DFT (r2SCAN) predicts that Y$_2$Fe$_{14}$B (yttrium iron boride) in P4$_2$/mnm has a lattice constant a of 8.730 Å and a lattice constant c of 11.988 Å. When it is measured, a = 8.76, c = 12.03 Å.